Calculations on gaseous BCl(NH2) (name: amidochloroboron) with ωB97M-V//ωB97X-D3(BJ) yield a B 2s share of the extra electron's orbital in the relaxed anion of 39 %, a B 2p share of the extra electron's orbital in the relaxed anion of 35 %, a Cl 3p share of the extra electron's orbital in the relaxed anion of 8 %, a H 1s share of the extra electron's orbital in the relaxed anion of 5 %, a share of the extra electron's orbital in the relaxed anion that lies outside the free atoms' occupied shells of 11 % and a root-mean-square radius of the extra electron's orbital in the relaxed anion of 1.8 Å.

With ωB97M-V//ωB97X-D3(BJ), we obtain for gaseous BCl2(AsH3) (name: (arsine)dichloroboron) a B 2s share of the extra electron's orbital in the relaxed anion of 36 %, a B 2p share of the extra electron's orbital in the relaxed anion of 22 %, a Cl 3p share of the extra electron's orbital in the relaxed anion of 17 %, a H 1s share of the extra electron's orbital in the relaxed anion of 11 %, a share of the extra electron's orbital in the relaxed anion that lies outside the free atoms' occupied shells of 8 % and a root-mean-square radius of the extra electron's orbital in the relaxed anion of 2.2 Å.

Calculations on gaseous BI2 (name: boron diiodide) with ωB97M-V//ωB97X-D3(BJ) yield a B 2s share of the extra electron's orbital in the relaxed anion of 36 %, a I 5p share of the extra electron's orbital in the relaxed anion of 34 %, a B 2p share of the extra electron's orbital in the relaxed anion of 26 %, a share of the extra electron's orbital in the relaxed anion that lies outside the free atoms' occupied shells of 5 % and a root-mean-square radius of the extra electron's orbital in the relaxed anion of 2.1 Å.